Simulation summary

1. ordered Ta$_{0.5}$Nb$_{0.5}$ in Cmmm: r2SCAN meta-GGA shear modulus 49 GPa, Young's modulus 136 GPa
2. CsRbBa3RhTa3O13 in Cmcm: r2SCAN+rVV10 mean surface energy of the equilibrium shape 0.50 J/m², share of the equilibrium shape on its main form of face 74 %, flatness of the equilibrium shape 5.23, elongation of the equilibrium shape 1.01, sphericity of the equilibrium shape 0.59, formation energy of a 5 nm particle -2.836 eV per atom
3. Lu$_{6}$Os$_{7}$Ga$_{16}$ in Fm$\bar{3}$m: r2SCAN meta-GGA shear modulus 65 GPa, Young's modulus 169 GPa
4. Bi$_{2}$CoIrSe$_{2}$ in P2$_{1}$2$_{1}$2$_{1}$: r2SCAN+rVV10 bulk modulus 117 GPa
5. MgInF$_{5}$ in C2/c: r2SCAN meta-GGA net magnetic moment 0.00 μB/atom
6. HfSiO$_{4}$ (hafnium(IV) silicate) in Cmcm: r2SCAN meta-GGA formation energy -3.29 eV/atom; vs lab value: HfSiO4 (hafnon (zircon structure), I41/amd): formation enthalpy -2050.6 kJ/mol, or -3.5422 eV/atom (298 K, drop solution calorimetry)
7. AgHf2Te4 in P2/m: r2SCAN+rVV10 formation energy -0.74 eV/atom
8. SrAl$_{2}$C$_{2}$ in P$\bar{3}$m1: r2SCANh volume 14.1 Å³/atom
9. Ba$_{2}$SnTe$_{4}$ in P2$_{1}$/m: r2SCAN+rVV10 density 5.43 g/cm³, energy above competing phases 37 meV/atom, cohesive energy 3.84 eV/atom
10. rankinite (tricalcium disilicate): r2SCAN meta-GGA net magnetic moment 0.00 μB/atom
11. MnRh$_{2}$ZnSb in P3m1: r2SCAN meta-GGA volume 16.6 Å³/atom
12. ordered MgHf$_{0.25}$Ti$_{0.75}$N$_{2}$ in C2/m: r2SCAN+rVV10 calculated band gap 0.74 eV
13. Ce$_{3}$(PO$_{4}$)$_{4}$ in P$\bar{1}$: r2SCAN+U volume 12.5 Å³/atom
14. LaCeLuPN$_{5}$(111) slab in Fmmm: r2SCAN meta-GGA surface energy 1.57 J/m2
15. AgCr$_{2}$F$_{7}$(010) slab in Pnma: r2SCAN meta-GGA adsorption energy of CO by the try's functional -1.00 eV, length of the adsorbed CO's bond 1.129 Å
16. Ag8Ru8O27 in P1: r2SCAN meta-GGA formation energy -0.74 eV/atom
17. Tl2UO4 in I4/mmm: HSE06 hybrid DFT calculated band gap 3.06 eV
18. La$_{6}$Ac$_{2}$O$_{10}$NF(102) slab in Pm: G0W0 from r2SCAN, with the vacuum from r2SCAN electron affinity by G0W0 0.37 eV, ionisation energy by G0W0 at the most stable face 4.57 eV
19. Mo2SeS3 in P3m1, (11-20) surface: r2SCAN+rVV10 surface energy 2.04 J/m2
20. Zr$_{2}$Fe$_{3}$Co(20$\bar{2}$5) slab in R$\bar{3}$m: r2SCAN meta-GGA surface energy 2.43 J/m2
21. RaB$_{2}$O$_{4}$(11$\bar{2}$0) slab in R3c: r2SCAN+rVV10 surface energy 0.85 J/m2
22. Ta$_{3}$W$_{2}$Ni$_{4}$ in R$\bar{3}$m: r2SCAN meta-GGA formation energy -0.15 eV/atom
23. Pb$_{2}$Sc$_{5}$Zr$_{2}$N$_{6}$ in P6$_{3}$/mmc: r2SCAN+rVV10 bulk modulus 132 GPa
24. Ag$_{2}$CdGeS$_{4}$ in I$\bar{4}$: r2SCAN+rVV10 shear modulus 12 GPa, Young's modulus 35 GPa